First-principles data

DFT-r2SCAN run on Zn₁₅Be₁₆SnTe₃₂ (100) (I4̄m2, #119) finished: E_surf = 0.29 J m-2
r²SCAN+rVV10 run on K₂MgTe₂ (Ibam, #72), neutral magnesium vacancy finished: vacancy-induced change in total magnetic moment = 0.00 Bohr magnetons
DFT-HSE06 run on Hg₂CdTe₂S (Cmc2₁, #36) finished: calculated smallest direct gap = 0.66 eV, calculated energy gap including spin-orbit interaction = 0.46 eV
DFT-r2SCAN run on LiSrPd2As2 (P-3m1), (01-11) surface finished: work function φ = 3.44 eV